{"compound": "trigonal Co2AgCuAl6", "space_group": "P3m1", "system": "at 12 GPa", "method": "SCAN", "DOS near EF (about ±0.2 eV) [states/eV per atom]": 0.318}
{"compound": "trigonal TaRu2P2", "space_group": "P-3m1", "method": "SevenNet-l3i5 (machine-learned potential)", "C44 [GPa]": 73.43, "VRH Poisson's ratio": 0.400, "longitudinal acoustic velocity (polycrystalline average) [km/s]": 5.415, "polycrystalline transverse sound velocity [km/s]": 2.212, "elastic Debye temperature θD [K]": 300.2}